Within r2SCAN+rVV10, C3H3O3N2Br (P21/m) is found to have a modulus of elasticity in shear of 7.4 GPa, a modulus of elasticity of 18.7 GPa, a Poisson coefficient of 0.27, a crystallographic density D_x of 2.36 g/cm³, a K of 12.0 GPa and a universal elastic anisotropy index of 4.2. Within DFT (r2SCAN), CaLaRh₄Sn₂ (P-6m2, No. 187) is found to have a modulus of elasticity in shear of 34.6 GPa, a modulus of elasticity of 89.5 GPa, a Poisson coefficient of 0.29, a crystallographic density D_x of 8.37 g/cm³, a K of 67.0 GPa and a universal elastic anisotropy index of 0.58. Tl₃VF₆ (R-3m, No. 166) was studied in r2SCAN+U, where its modulus of elasticity in shear equals 11.0 GPa, its modulus of elasticity equals 29.3 GPa, its Poisson coefficient equals 0.33, its crystallographic density D_x equals 6.68 g/cm³, its K equals 27.8 GPa and its universal elastic anisotropy index equals 0.87. Within DFT (r2SCAN), PrZn₂ (Imma, No. 74) is found to have a modulus of elasticity in shear of 23.9 GPa, a modulus of elasticity of 62.7 GPa, a Poisson coefficient of 0.31, a crystallographic density D_x of 6.99 g/cm³, a K of 54.1 GPa and a universal elastic anisotropy index of 0.81.